First-principles data

When Mn migration by the interstitial mechanism in Ta5N6 in P63/mcm is calculated with optB86b-vdW on r²SCAN geometries (remark: not checked against measurements; a lower path may be missing; may be a little too low, as the path may rely on the cell's periodic images), the migration energy in the (001) plane is 3.90 eV, the upper bound on the migration barrier for three-dimensional diffusion is 6.32 eV and the highest saddle-point energy along the Mn diffusion path relative to bulk Mn is 5.86 eV.

When the reaction HfCpNCl2* → HfNCl2* + (Cp)* on Hf/N-terminated HfN(100) is calculated with r²SCAN+rVV10//rev-vdW-DF2 (remark: the same calculation in rev-vdW-DF2 missed its lab check; the saddle is mainly another motion than the bond's breaking), the forward barrier E<sub>a</sub>,fwd, referenced to the adsorbed reactant is 2.00 eV.